Computed values

Si₀.₄₁B₀.₃₆Zr₀.₂₃Ox glass; r²SCAN+rVV10 (remark: a learned potential made the glass); material density 2.870 g/cm3; Young's modulus of elasticity 61.3 GPa; ⟨CN_cation⟩ 4.04; average bond distance 1.695 Å; formation energy relative to the pure elements -2.96 eV per atom